At the rev-vdW-DF2 level, the band of the bend of OH bonded to Si (mixed with the bend of OH bonded to Hf and Si; one mode per cell) at the reacting site after the step Hf-O-H* + Ti(OMe)4 → Hf-O-Ti(OMe)3* + MeOH (earlier: HfCl4 binds at O-H and loses Cl as HCl, then H2O replaces the grafted group's Cl with OH, releasing HCl (three times)) on (101) surface of α-cristobalite SiO<sub>2</sub> with 4.9 Q³ silanols/nm² (slab model with a cell area of 1.6 nm²) (remark: such values missed their lab check in r2SCAN+rVV10; the product may have lower forms) shows a harmonic wavenumber of 1059 cm-1.
At the r2SCAN meta-GGA level, a F–F defect pair (F<sub>i</sub>–F<sub>i</sub>) in wurtzite gallium(III) nitride (charge -1, Cs symmetry, local vibrational mode: the 3rd highest of 4 found about its light atoms, shared by the defect's F and F, in a phonon gap) (remark: its lab check passed, but had no case like this) shows a harmonic wavenumber of 426 cm-1.
According to HSE06 at r2SCAN's lattice, a Ti–P defect pair (Ti<sub>Hf</sub>–P<sub>Si</sub>) in hafnon (hafnium orthosilicate) (charge -1, Cs symmetry, local vibrational mode: the only one, mainly a stretch of O-P) (remark: its lab check passed, but had no case like this; may lie within the host's longitudinal optical band) has a harmonic wavenumber of 1172 cm-1.
At the rev-vdW-DF2 level, the band of the antisymmetric Si-H stretch of SiH3 bonded to Si (4 modes per cell) at the reacting site after the step Si2H6(g) → SiH3* + SiH3* (at the two atoms of one dimer (bare Si and bare Si)) on otherwise hydrogen-passivated Si<sub>0.75</sub>Ge<sub>0.25</sub>(001)-2×1 surface (slab model with a cell area of 2.4 nm²) (remark: the product may have lower forms) shows a harmonic wavenumber (intensity-weighted mean) of 2139 cm-1.
At the r2SCAN meta-GGA level, a H–Zr defect pair (H<sub>i</sub>–Zr<sub>Y</sub>) in cubic yttrium(III) oxide (#206) (charge -1, C1 symmetry, local vibrational mode: the 3rd highest of 3) shows a harmonic wavenumber of 954 cm-1 and a harmonic wavenumber (D in place of the defect's H) of 701 cm-1.
According to rev-vdW-DF2, the band of the bend of NH bonded to two Si (the 2nd highest in wavenumber of 3 such; 2 modes per cell) at the reacting site after the step N-H* + Si(nPr)Cl3 → N-Si(nPr)Cl2* + HCl on (0001) face of beta-Si<sub>3</sub>N<sub>4</sub> carrying 6.0 NH<sub>2</sub> sites and 6.0 NH sites per nm² (slab model with a cell area of 1.5 nm²) (remark: such values missed their lab check in r2SCAN+rVV10; the product may have lower forms) has a harmonic wavenumber (intensity-weighted mean) of 1170 cm-1.
According to r2SCAN+rVV10, the band of the bend of OH bonded to Hf (one mode per cell) at the reacting site before the step O-H* + O-MoO2Cl* → (O)2MoO2* + HCl (earlier: MoO2Cl2 binds at O-H and loses Cl as HCl) on hydroxylated monoclinic HfO<sub>2</sub>(-111) slab carrying 2.3 bridging and 2.3 terminal OH groups per square nanometer (slab model with a cell area of 1.3 nm²) (remark: such values missed their lab check in r2SCAN+rVV10; other bonds also changed, which the equation doesn't show) has a harmonic wavenumber of 674 cm-1.
At the r2SCAN+rVV10 level, the band of the bend of OH bonded to two Zn (mixed with the bend of OH bonded to Ga; the higher in wavenumber of 2 such; one mode per cell) at the reacting site before the step O-H* + O-SiH3* → (O)2SiH2* + H2 (earlier: SiH3(NiPr2) binds at O-H and loses NiPr2 as HNiPr2) on amorphous InGaZnO<sub>4</sub> surface with 6.9 OH groups per nm² (slab model with a cell area of 1.2 nm²) (remark: such values missed their lab check in r2SCAN+rVV10; one small patch, and a learned potential made the glass) shows a harmonic wavenumber of 856 cm-1.
According to PBEsol at r2SCAN's lattice, Cl on C's site next to P on Si's site in 4H-SiC (P63mc) (4H polytype, charge 0, Cs symmetry, local vibrational mode: the 3rd highest of 3, mostly of atoms other than the defect's P, in a phonon gap) (remark: its lab check passed, but had no case like this) has a harmonic wavenumber of 663 cm-1.
According to RPBE at r2SCAN's lattice, a N–Al defect pair (N<sub>O</sub>–Al<sub>La</sub>) in hexagonal lanthanum(III) oxide (#164) (charge +2, at a 4-fold site of O, C1 symmetry, local vibrational mode: the 3rd highest of 5, mainly a stretch of O-Al) (remark: its lab check passed, but had no case like this) has a harmonic wavenumber of 668 cm-1.
At the rev-vdW-DF2 level, the band of the Al-O stretch of OH bonded to two Al (3 modes per cell) at the reacting site after the step O-H* + HfI4 → O-HfI3* + HI on hydroxylated α-Al2O3(0001), with 15.3 bridging OH per nm² (1.4 nm² cell) (remark: such values missed their lab check in r2SCAN+rVV10; the product may have lower forms; less sure, as it couples to atoms that were held) shows a harmonic wavenumber (intensity-weighted mean) of 670 cm-1.
According to rev-vdW-DF2, the band of the C-C stretch of CH bonded to two C and Pt (mixed with the bend of CH bonded to two C and Pt; antisymmetric deformation of CH3 bonded to Pt; the highest in wavenumber of 4 such; one mode per cell) at the reacting site after the step Pt(MeCp)Me3 → C9H15Pt* + H* (Pt(MeCp)Me3 dissociates at a C-H bond of the ring's methyl) on Ru(0001)-(2×2)-O (hcp hollow, 1/4 ML) (slab model with a cell area of 1.0 nm²) (remark: such values missed their lab check in r2SCAN+rVV10; the product may have lower forms) has a harmonic wavenumber of 1412 cm-1.
At the HSE06 at r2SCAN's lattice level, a C–Al defect pair (C<sub>O</sub>–Al<sub>Hf</sub>) in HZO (#7) (polar orthorhombic phase, Hf and Zr in alternate (001) planes, charge +3, at a 3-fold site of O, C1 symmetry, local vibrational mode: the 3rd highest of 3) (remark: its lab check passed, but had no case like this; may lie within the host's longitudinal optical band) shows a harmonic wavenumber of 824 cm-1.
At the rev-vdW-DF2 level, the band of the Si-H stretch of SiH bonded to three Si (one mode per cell) beside the reacting site before the step SbH3(g) → SbH2* + H* (at two bonded surface atoms (bare Si and bare Si)) on otherwise H-passivated (110) surface of Si (slab model with a cell area of 1.3 nm²) shows a harmonic wavenumber of 2082 cm-1.
According to rev-vdW-DF2, the band of the wag of H bonded to Mo and Si (one mode per cell) at the reacting site before the step SiH2* → SiH* + H* (earlier: SiH4 dissociates at its bond to H, then the fragment gives H to the face) on uncovered (110) face of molybdenum (slab model with a cell area of 1.1 nm²) (remark: such values missed their lab check in r2SCAN+rVV10) has a harmonic wavenumber of 293 cm-1.
According to RPBE at r2SCAN's lattice, a Sn–Si defect pair (Sn<sub>Ga</sub>–Si<sub>As</sub>) in zincblende gallium(III) arsenide (#216) (charge 0, C3v symmetry, local vibrational mode: the highest of 2, 2-fold degenerate) has a harmonic wavenumber (64-site cell, one k-point) of 402 cm-1.
At the r2SCAN+rVV10 level, the band of the symmetric N-C stretch of CH3 bonded to N (4 modes per cell) at the reacting site after the step Ti(NMe2)4 → Ti(NMe2)3* + NMe2* on bare Ir(111) (1.0 nm² cell) (remark: such values missed their lab check in r2SCAN+rVV10; the product may have lower forms) shows a harmonic wavenumber (intensity-weighted mean) of 951 cm-1 and a harmonic wavenumber with D in place of H of 828 cm-1.
According to DFT (PBEsol), the band of the antisymmetric C-H stretch of CH3 bonded to N (the lower in wavenumber of 2 such; one mode per cell) at the reacting site after the step SiMe3(NMe2) → SiMe3* + NMe2* on clean (-111) surface of ZrO<sub>2</sub> in the monoclinic phase (slab model with a cell area of 1.3 nm²) (remark: such values missed their lab check in r2SCAN+rVV10; the product may have lower forms) has a harmonic wavenumber of 2931 cm-1.
According to PBEsol at r2SCAN's lattice, a H–vacancy defect pair (H<sub>i</sub>–Va<sub>Te</sub>) in cubic zinc telluride (#216) (charge +1, C2v symmetry, local vibrational mode: the 3rd highest of 4 found about its light atoms, a bend or wag of H across its bonds to Zn and Zn) has a harmonic wavenumber (64-site cell, one k-point) of 580 cm-1.
According to DFT (PBEsol), the band of the S-H stretch of weakly hydrogen-bonded SH2 bonded to Zn (the lower in wavenumber of 2 such; one mode per cell) at the reacting site after the step S-H* + MoO2Cl2 → S-MoO2Cl* + HCl on zinc-blende ZnS(110) slab bearing two intact H<sub>2</sub>S, one SH and one H for every three surface Zn atoms (slab model with a cell area of 1.2 nm²) (remark: the product may have lower forms) has a harmonic wavenumber of 2138 cm-1.